compound; system; functional; remark; nuclear quadrupole coupling constant of ¹⁷O [MHz]
baddeleyite-type HfO2; vacancy–Nb complex (V_O–Nb_Hf), charge -1, spin 1, on the O site with 4 Hf at a mean 2.20 Å, about C1 symmetry, nucleus: O with 3 Hf at 2.14 to 2.17 Å and 1 Nb at 2.24 Å, 2.24 Å from the atom with the most spin; r²SCAN on HSE06 geometries; the sign means little, as η is near 1; 0.56